NaCoSeCl [P4/nmm], double counting: following, kelvin: 600 | PBEsol+DMFT at 600 K, paramagnetic | paramagnetic DMFT band gap: 0.0 eV | m*/m_DFT from DMFT: 1.8 | Sommerfeld parameter γ per f.u. in dynamical mean-field theory (DMFT): 16.1 mJ/(mol K²) | DMFT long-time local moment along one axis in the paramagnetic state, maximum over sites: 0.6 μB | largest DMFT instantaneous local moment m_inst along the spin quantisation axis: 1.67 μB